{"formula": "As2 Cu3 I2 Ta1", "sg": "#35", "case": "+1.5% (010) biaxial strain", "xc": "PW91", "directionally averaged hole effective mass (harmonic mean) [mₑ]": 0.507, "strain-induced change in total energy [meV/atom]": 2.253, "average in-plane stress (σxx + σyy)/2 (tensile > 0) [GPa]": 0.907}
{"formula": "In1 O6 Sc1 Zn3", "sg": "#160", "case": "+3% [112̄0] uniaxial strain", "xc": "DFT (r2SCAN)", "remark": "doubtful: two programs disagree under PBEsol", "directionally averaged hole effective mass (harmonic mean) [mₑ]": 1.316}
{"formula": "Hf1 Mg1 O3", "sg": "#12", "xc": "DFT (PBEsol)", "remark": "doubtful", "directionally averaged hole effective mass (harmonic mean) [mₑ]": 2.012}
{"formula": "Cl12 Cs4 Ge1 Ti1", "sg": "#166", "case": "under 8 GPa", "xc": "DFT (PBE)", "remark": "doubtful", "directionally averaged hole effective mass (harmonic mean) [mₑ]": 1.214}
{"formula": "orthorhombic ZnGeN2", "sg": "Pna21", "xc": "DFT (PBE)", "directionally averaged hole effective mass (harmonic mean) [mₑ]": 0.455}
{"formula": "Bi2 Ge1 Te4", "case": "ultrathin sheet, uniaxial strain of +2% parallel to the shortest primitive vector", "xc": "PW91", "directionally averaged hole effective mass (harmonic mean) [mₑ]": 0.697}
{"formula": "Cd1 Pb1 Se1 Te1", "sg": "#156", "xc": "DFT (PBEsol)", "directionally averaged hole effective mass (harmonic mean) [mₑ]": 0.509}
{"formula": "Ba1 Cd2 P2", "sg": "#164", "xc": "WC", "directionally averaged hole effective mass (harmonic mean) [mₑ]": 0.126}